ordered Zr<sub>5</sub>Al<sub>0.5</sub>Ga<sub>0.5</sub>Pb<sub>3</sub> [P-31m] | PET-MAD-S 1.6 (machine-learned potential) | G<sub>H</sub>: 58.89 GPa | Young's modulus E in the Hill approximation: 145.2 GPa | stiffness matrix element C11: 178.6 GPa | stiffness matrix element C12: 52.18 GPa | stiffness matrix element C13: 47.59 GPa | stiffness matrix element C33: 164.6 GPa
spinel zinc aluminum selenide | PET-OMAD-S (machine-learned potential) | G<sub>H</sub>: 36.55 GPa | Young's modulus E in the Hill approximation: 93.78 GPa | stiffness matrix element C11: 99.37 GPa | stiffness matrix element C12: 58.29 GPa | stiffness matrix element C44: 53.75 GPa | polycrystalline Poisson's ratio ν (Hill average): 0.283
ordered In<sub>1.5</sub>Al<sub>0.5</sub>O<sub>3</sub> [R3] | SevenNet-0 (machine-learned potential) | G<sub>H</sub>: 64.18 GPa | Young's modulus E in the Hill approximation: 169.8 GPa | stiffness matrix element C11: 278.1 GPa | stiffness matrix element C12: 141.5 GPa | stiffness matrix element C13: 103.8 GPa | stiffness matrix element C33: 212.4 GPa
Pt<sub>2</sub>NiCu<sub>3</sub> [Cm] | EAM (force field) | G<sub>H</sub>: 50.27 GPa | Young's modulus E in the Hill approximation: 137.3 GPa | polycrystalline Poisson's ratio ν (Hill average): 0.366 | longitudinal wave speed c<sub>L</sub> in a polycrystal: 4.027 km s⁻¹ | shear sound speed (polycrystalline): 1.853 km s⁻¹ | Debye temperature (elastic): 270.9 K
SiGe [P-3m1] | GGA-PBEsol | G<sub>H</sub>: 55.71 GPa | Young's modulus E in the Hill approximation: 136.3 GPa | stiffness matrix element C11: 164.2 GPa | stiffness matrix element C12: 48.18 GPa | stiffness matrix element C13: 33.04 GPa
GaAlSe3 [Cm] | MACE-MPA-0 (machine-learned potential) | G<sub>H</sub>: 19.50 GPa | Young's modulus E in the Hill approximation: 51.92 GPa | polycrystalline Poisson's ratio ν (Hill average): 0.331 | longitudinal wave speed c<sub>L</sub> in a polycrystal: 4.013 km s⁻¹ | shear sound speed (polycrystalline): 2.017 km s⁻¹ | Debye temperature (elastic): 236.4 K
VAl<sub>2</sub>Ge [P4/mmm] | SevenNet-l3i5 (machine-learned potential) | G<sub>H</sub>: 22.05 GPa | Young's modulus E in the Hill approximation: 62.17 GPa | stiffness matrix element C11: 144.0 GPa | stiffness matrix element C12: 93.37 GPa | stiffness matrix element C13: 104.7 GPa | stiffness matrix element C33: 142.8 GPa
Sr4RuIrO8 [C2/m] | SevenNet-0 (machine-learned potential) | G<sub>H</sub>: 40.14 GPa | Young's modulus E in the Hill approximation: 108.1 GPa | polycrystalline Poisson's ratio ν (Hill average): 0.346 | longitudinal wave speed c<sub>L</sub> in a polycrystal: 5.147 km s⁻¹ | shear sound speed (polycrystalline): 2.497 km s⁻¹ | Debye temperature (elastic): 344.8 K